PBEsol ΔSCF on r²SCAN+rVV10 geometries run on wurtzite ZnO(10-10) hydroxylated to 3.0 terminal and 3.0 bridging OH plus 3.0 adsorbed H2O per nm², Ti atom (in C9H21O3Ti; bonded to 3 O, and to O of the surface) of the adsorbed product of the step O-H* + Ti(OiPr)4 → O-Ti(OiPr)3* + iPrOH, coverage 0.75 per nm² (remark: not checked against measurements; the product may have lower forms; less sure, as electrons probably drifted into a level that the hole pulls down; less sure for a transition metal in a compound) finished: core-level Ti 2p3/2 binding-energy shift (relative to Ti bonded to 4 O in gaseous Ti(OiPr)4) = -1.02 eV
PBEsol ΔSCF on r²SCAN+rVV10 geometries run on bare Ir(111), Ti atom (bonded to 4 I, and to 4 Ir of the surface) of intact adsorbed TiI4, coverage 0.98 per nm² (remark: not checked against measurements; partly dissociated, with a bond stretched by over 18%; at best metastable, as a reacted form is lower; less sure for a transition metal in a compound) finished: core-level Ti 2p3/2 binding-energy shift (relative to Ti bonded to 4 I in gaseous titanium tetraiodide, after adding the adsorbate-free surface's work function) = -2.71 eV
r²SCAN ΔSCF on r²SCAN+rVV10 geometries run on clean (100) surface of TiN, surface Ti atom (bonded to H and 5 N; level with the adsorbate-free surface's top heavy atom) beside reacted BuPO3H2 (split into C4H10O3P (on Ti) and H (on Ti)), coverage 0.56 per nm² (remark: its lab check passed, but had no case like this; other products may be lower) finished: Ti 2p3/2 chemical shift referenced to the substrate's own Ti 2p3/2 line = 0.23 eV, initial-state term of ΔEB(Ti 2p3/2) relative to the substrate line = 0.22 eV, Ti 2p3/2 final-state shift vs. the substrate line = 0.01 eV
r²SCAN ΔSCF on r²SCAN+rVV10 geometries run on fluorine-terminated anatase TiO2(101) with 5.2 terminal and 5.2 bridging F atoms per square nanometre, surface Ti atom (bonded to 2 F and 4 O, and to O of the adsorbate; 1.5 Å below the adsorbate-free surface's top heavy atom) beside intact adsorbed MeOH, coverage 0.86 per nm² (remark: its lab check passed, but had no case like this; less sure for a transition metal in a compound) finished: Ti 2p3/2 chemical shift referenced to the substrate's own Ti 2p3/2 line = 0.71 eV, initial-state term of ΔEB(Ti 2p3/2) relative to the substrate line = 0.42 eV, Ti 2p3/2 final-state shift vs. the substrate line = 0.29 eV
PBEsol ΔSCF on r²SCAN+rVV10 geometries run on β-Si3N4(0001) termination carrying 6.0 NH2 + 6.0 NH per nm², Ti atom (bonded to 4 O, and to N of the surface) of intact adsorbed Ti(OMe)4, coverage 0.67 per nm² (remark: not checked against measurements; less sure, as electrons probably drifted into a level that the hole pulls down; less sure for a transition metal in a compound) finished: core-level Ti 2p3/2 binding-energy shift (relative to Ti bonded to 4 O in gaseous Ti(OMe)4) = -1.35 eV
HSE06 ΔSCF on r²SCAN+rVV10 geometries run on hydroxylated monoclinic HfO2(-111), with 2.3 terminal OH, 2.3 bridging OH and 2.3 H2O per nm², Ti atom (in C9H21O3Ti; bonded to 3 O, and to 3 O of the surface) of the adsorbed product of the step O-H* + Ti(OiPr)4 → O-Ti(OiPr)3* + iPrOH, coverage 0.76 per nm² (remark: not checked against measurements; the product may have lower forms; less sure for a transition metal in a compound) finished: core-level Ti 2p3/2 binding-energy shift (relative to Ti bonded to 4 O in gaseous Ti(OiPr)4) = 0.09 eV
r²SCAN ΔSCF on r²SCAN+rVV10 geometries run on bare C54-TiSi2(001), surface Ti atom (bonded to 8 Si, and to Si of the adsorbate; level with the adsorbate-free surface's top heavy atom; one of 2 alike) beside reacted SiI4 (split into Si (on Si and Ti) and 4 × I (on Ti)), coverage 0.64 per nm² (remark: its lab check passed, but had no case like this; the thin slab distorts; the surface is metastable, as it has a lower form; other products may be lower) finished: Ti 2p3/2 chemical shift referenced to the substrate's own Ti 2p3/2 line = 0.58 eV, initial-state term of ΔEB(Ti 2p3/2) relative to the substrate line = 0.92 eV, Ti 2p3/2 final-state shift vs. the substrate line = -0.34 eV
r²SCAN ΔSCF on r²SCAN+rVV10 geometries run on H–Ge(100)(2×1) with one Ge–H bond per dimer atom, Ti atom (in C6H18N3Ti; bonded to 3 N, and to Ge of the surface) of the adsorbed product of the step Ge-H* + Ti(NMe2)4 → Ge-Ti(NMe2)3* + HNMe2, coverage 0.78 per nm² (remark: not checked against measurements; the product may have lower forms; less sure, as electrons probably drifted into a level that the hole pulls down; less sure for a transition metal in a compound) finished: core-level Ti 2p3/2 binding-energy shift (relative to Ti bonded to 4 N in gaseous Ti(NMe2)4) = -0.41 eV, final-state (screening) part of the Ti 2p3/2 shift (relative to Ti bonded to 4 N in gaseous Ti(NMe2)4) = -1.64 eV